Y3RuAl3Si2 (space group No. 189)
functional: r²SCAN
formation energy from the elements: -0.81 eV/atom

CdGa2GeAs4 (space group I-42m)
functional: r²SCAN+rVV10
formation energy from the elements: -0.28 eV/atom